Calculated properties

| crystal | method | remark | thermochemical onset at 0 K [eV] |
|---|---|---|---|
| gas-phase DEA reaction HfFCl3 + e⁻ → HfCl3⁻ + F | PBE0-D3(BJ)//ωB97X-D3(BJ) | not checked against measurements | 5.51 |
| the gas-phase dissociative electron attachment e⁻ + AlF2Br → AlFBr⁻ + F | CCSD(T)//ωB97X-D3(BJ) | not checked against measurements | 4.35 |